Calculated properties

crystal	space group	system	functional	remark	energy of formation [eV]
NbWS4	P1	neutral W vacancy, 36-atom cell, from the pure elements	r²SCAN+D3(BJ)	-	6.2
UPS	P4/nmm	neutral oxygen in an interstitial position, 24-atom cell, from the pure elements	DFT (r2SCAN)	doubtful: it includes the strain energy of another functional's geometry	-2.4
RhPd3Te6	R3	neutral vacancy on the tellurium sublattice (site 1 of 2), 30-atom cell, from the pure elements	DFT (PBEsol)	-	1.5
Mg7TiH16	Fm-3m	neutral vacancy on the magnesium sublattice (site 1 of 2), 24-atom cell, from the pure elements	BLYP	doubtful: it includes the strain energy of another functional's geometry	1.5
Rb2Co2NiS4	Fmmm	neutral Co vacancy, 36-atom cell, from the pure elements	hybrid DFT (HSE06)	doubtful: it includes the strain energy of another functional's geometry	2.2
Ag5SnSe6	C2/m	neutral vacancy on the silver sublattice (site 1 of 3), 36-atom cell, from the pure elements	DFT (PBEsol)	-	0.3
KTaS5	P2_1/c	neutral vacancy on the sulfur sublattice (site 5 of 10), 56-atom cell, from the pure elements	PET-MAD-S 1.6 (machine-learned potential)	-	0.5
Sn3Ge7Si2	C2	neutral Ge vacancy (site 6 of 6), 36-atom cell, from the pure elements	DFT (r2SCAN)	-	2.8
AlBAs2	R3m	neutral Al vacancy (site 2 of 2), 72-atom cell, from the pure elements	DFT (PBEsol)	doubtful	0.8
Sr3Sn4Sb	I4/mcm	neutral antimony on the tin site, 32-atom cell, from the pure elements	hybrid DFT (HSE06)	doubtful: it includes the strain energy of another functional's geometry	-0.5
SrPbTeO6	P312	neutral strontium self-interstitial, 27-atom cell, from the pure elements	hybrid DFT (HSE06)	doubtful: it includes the strain energy of another functional's geometry	-3.1
SrScPt2In	I-4m2	neutral carbon in an interstitial position, 25-atom cell, from the pure elements	PET-OMAD-S (machine-learned potential)	-	2.0